Calculated properties

[r2SCAN] NiCo2Fe (Fm-3m): computed band gap = 0.00 eV
[r2SCAN] K2BaO4 (C2/m): density = 3.72 g/cm³, energy above competing phases = 19 meV/atom, cohesive energy = 3.71 eV/atom
[PBE] strontium tungsten oxide (P6_422): density = 4.42 g/cm³, cohesive energy = 6.38 eV/atom; vs experimental value: SrWO4 (scheelite, I41/a): density 6.354 g/cm³
[HSE06] potassium hafnium fluoride (P4/mnc): computed band gap = 9.37 eV
[HSE06] aragonite (calcium carbonate): computed least direct gap = 6.22 eV
[r2SCAN] MnNi2Se2 (Immm): density = 6.00 g/cm³, energy above competing phases = 326 meV/atom, cohesive energy = 3.71 eV/atom, states at Fermi level = 0.63 per eV per atom
[HSE06] N3S4Cl (Fmm2): computed least direct gap = 2.30 eV
[PBE] Ti4WSi3 (P-31m), no spin: volume = 15.3 Å³ per atom